1T-HfS2, Co on the Hf site | DD-RSH-CAM | distance from the Co atom to its nearest neighbour, S (charge 0): 2.45 Å | displacement of the Co atom from the lattice site (charge 0): 0.17 Å | distance from the Co atom to its nearest neighbour, S (charge -1): 2.45 Å | displacement of the Co atom from the lattice site (charge -1): 0.00 Å | distance from the Co atom to its nearest neighbour, S (charge -2): 2.56 Å | displacement of the Co atom from the lattice site (charge -2): 0.00 Å